First-principles data

ScTaO4 (Cmmm); GW (G0W0@PBE); calculated smallest direct gap 4.091 eV
Ga6AlAs7 (R3m); LDA; calculated smallest direct gap 0.515 eV